Calculated properties

With PET-OMat-S+D3(BJ) (machine-learned potential), we obtain for triclinic ordered HfSn0.5Si0.5O4 (P-1, #2) (ε_biax = +0.5% in the (010) plane) an energy relative to the unstrained cell of 0.652 meV/atom and a mean in-plane stress, positive in tension of 1.826 GPa.